First-principles data

compound & system & theory & remark & IIR per cell (E ⊥ surface) [km/mol] \\
\hline
amorphous SiO2 with a surface OH density of 4.1 nm⁻² & band of the bend of OH bonded to Si (the 3rd highest in wavenumber of 3 such; one mode per cell) at the reacting site after the step O-H* + Hf(NEtMe)4 → O-Hf(NEtMe)3* + HNEtMe, 1.5 nm² cell & rev-vdW-DF2 & not checked against measurements; one small patch, and a learned potential made the glass; the product may have lower forms & 10 \\
H/Si(001)-(2×1) & band of the Ge-H stretch of GeH2 bonded to two Si (the higher in wavenumber of 2 such; one mode per cell) at the reacting site before the step H* + H* → H2(g) (with both atoms from the first of two neighbouring top atoms that aren't dimerised (SiH-H and GeH-H); each site atom also has an outer H), 2.4 nm² cell & rev-vdW-DF2 & not checked against measurements & 8.3 \\
hydroxylated monoclinic HfO2(-111), with 2.3 terminal OH and 2.3 bridging OH per nm² & band of the Si-O stretch of O bonded to Hf and Si (mixed with the skeletal bend at Si bonded to three C and O; bend of OH bonded to two Hf; one mode per cell) at the reacting site after the step O-H* + SiMe3Cl → O-SiMe3* + HCl, 1.3 nm² cell & PBEsol & not checked against measurements; the product may have lower forms & 230 \\
β-phase Si3N4 (0001) surface with areal densities of 6.0 NH2/nm² and 6.0 NH/nm² & band of the rock of CH3 bonded to O (mixed with the bend of NH bonded to two Si; 7 modes per cell) at the reacting site after the step N-H* + Hf(OMe)4 → N-Hf(OMe)3* + MeOH, 1.5 nm² cell & rev-vdW-DF2 & not checked against measurements; the product may have lower forms & 59 \\
OH-functionalized 4H-SiC(0001) with one group per top-layer Si atom & band of the rock of CH3 bonded to Si (mixed with the antisymmetric Si-C stretch of CH3 bonded to Si; the 3rd highest in wavenumber of 3 such; 2 modes per cell) at the reacting site after the step O-H* + SiMe3(NMe2) → O-SiMe3* + HNMe2, 1.0 nm² cell & rev-vdW-DF2 & not checked against measurements; an idealized termination; the product may have lower forms & 0.1 \\
H-terminated Ge(111) & band of the wag of AsH2 bonded to Ge (one mode per cell) at the reacting site after the step AsH3(g) + H* → AsH2* + H2(g) (at a surface Ge atom), 1.2 nm² cell & r2SCAN+rVV10 & not checked against measurements; this method's intensities are noisy on Si and Ge, and weak ones by twofold or more; the product may have lower forms & 3.1 \\